Calculated properties

HSE06 ΔSCF on r2SCAN+rVV10 geometries gives a surface O atom (bonded to H and Hf, and to Si of the adsorbate; 0.2 Å above the adsorbate-free surface's top heavy atom) beside intact adsorbed SiCl2 on hydroxylated monoclinic HfO2(-111), with 2.3 terminal OH and 2.3 bridging OH per nm² (coverage 0.76 per nm²) (remark: its lab check passed, but had no case like this; at best metastable, as a reacted form is lower) a core-level O 1s binding energy (from the vacuum level of the adsorbate-free surface, calibrated to one measured line) of 537.52 eV and a core-level O 1s binding-energy shift (relative to the substrate's own line) of 2.32 eV.